## TiN/o-Hf0.5Zr0.5O2/TiN stack in short circuit ((001)-oriented Pca2_1 film, Ti-terminated (111) electrodes), 8 cation planes thick, ordered alloy, rock-salt TiN strained to fit the film, abrupt single-domain model, polarization counted from cubic fluorite, with Ru in place of the metal of the electrode's first plane at its top interface, polarized toward the top interface
r2SCAN+rVV10 results
remark: not checked against measurements
fraction of the bulk out-of-plane polarization retained at the center of the film: 125 %